Computed values

[MS0] ZrAuIn in F-43m: formation energy per atom = -0.73 eV atom⁻¹
[r²SCAN] SrZrP2O8 in C2/m: formation energy per atom = -3.06 eV atom⁻¹
[r²SCAN] Cs3SO4F in P-43m: formation energy per atom = -2.22 eV atom⁻¹
[PET-MAD-S 1.6 (machine-learned potential)] Y4ScInN6 in Pm: formation energy per atom = -1.67 eV atom⁻¹
[SevenNet-l3i5+D3(BJ) (machine-learned potential)] Cd6S2Te3Se in P1: formation energy per atom = -0.49 eV atom⁻¹
[PBEsol] CsNaMgSe2 in I-4m2: formation energy per atom = -1.16 eV atom⁻¹
[LAK] AsTe2 in C2/m (remark: doubtful: it includes the strain energy of another functional's geometry): formation energy per atom = 0.17 eV atom⁻¹
[TM] MgZn3Te4 in Pmm2 (remark: doubtful: it includes the strain energy of another functional's geometry): formation energy per atom = -0.45 eV atom⁻¹
[vdW-DF-cx] HfSi2GeO8 in Cmm2 (remark: doubtful: it includes the strain energy of another functional's geometry): formation energy per atom = -2.68 eV atom⁻¹
[r2SCAN-L] HfNiAl5 in P4/mmm: formation energy per atom = -0.45 eV atom⁻¹
[MS-B86bl] Ti2ZnPb in P4/mmm: formation energy per atom = -0.15 eV atom⁻¹
[PBEsol] CoNi2Si6 in P-3m1: formation energy per atom = -0.52 eV atom⁻¹
[vdW-DF-cx] NbPdGe in I4/mmm: formation energy per atom = -0.46 eV atom⁻¹
[HSE06] MoRu2RhAl2 in P4mm: formation energy per atom = -0.68 eV atom⁻¹
[PET-OMat-S (machine-learned potential)] Pt2GeSi in Pmn2_1: formation energy per atom = -0.56 eV atom⁻¹
[mBEEF] Au4BP in P4/mmm: formation energy per atom = 0.43 eV atom⁻¹
[AM05] Y5SbAs4 in Immm (remark: doubtful: it includes the strain energy of another functional's geometry): formation energy per atom = -1.45 eV atom⁻¹
[PBEsol+D3] Mg3SeTe2 in I-4m2: formation energy per atom = -0.93 eV atom⁻¹
[r²SCAN] ZnCuAl in Ama2: formation energy per atom = -0.10 eV atom⁻¹
[MACE-MPA-0 (machine-learned potential)] Sn2Se3 in R-3m (remark: doubtful: it includes the strain energy of another functional's geometry): formation energy per atom = -0.37 eV atom⁻¹
[MS-B86bl] AuInSe4 in C2/m: formation energy per atom = -0.10 eV atom⁻¹
[r²SCAN] LaAgTe in P4/nmm: formation energy per atom = -1.04 eV atom⁻¹
[HSE06] OsP4 in C222_1: formation energy per atom = -0.48 eV atom⁻¹
[LDA] Nb5Ge in Cmmm (remark: doubtful: it includes the strain energy of another functional's geometry): formation energy per atom = -0.16 eV atom⁻¹
[HSE06] WNbZrSnS8 in P-1: formation energy per atom = -0.89 eV atom⁻¹
[RPA@r2SCAN] KGaO2 in P63/mmc: formation energy per atom = -1.95 eV atom⁻¹
[LDA] SnP in R3m (remark: doubtful: it includes the strain energy of another functional's geometry): formation energy per atom = 0.06 eV atom⁻¹
[MS-B86bl] Sc2MoN4 in Fddd: formation energy per atom = -0.97 eV atom⁻¹
[PBEsol+D3(BJ)] ZnSiO3 in R-3c (remark: doubtful: it includes the strain energy of another functional's geometry): formation energy per atom = -1.94 eV atom⁻¹ [lab value: ZnSiO3 (phase not stated): formation enthalpy -1260 kJ/mol (298 K)]
[HSE06] Ca2RuGa3 in R-3m (remark: doubtful: it includes the strain energy of another functional's geometry): formation energy per atom = -0.44 eV atom⁻¹
[r2SCAN+rVV10] VPbO2 in R-3m: formation energy per atom = -1.88 eV atom⁻¹
[HSE06] BaCa2Mg in Fm-3m: formation energy per atom = 0.03 eV atom⁻¹